formula & system & theory & remark & solution energy (taking up monoclinic HfO2 and giving off fluorite CeO2) [eV per Hf] \\
\hline
isolated slab of 6 cation layers cleaved from bulk Fm-3m fluorite CeO2 parallel to (111) & bare 1×2 supercell of 102 Å² with 1 Hf substituting for Ce, dopants in the surface cation layer & one-shot HSE06 on r2SCAN+rVV10 orbitals and geometries & not checked against measurements & 1.015 \\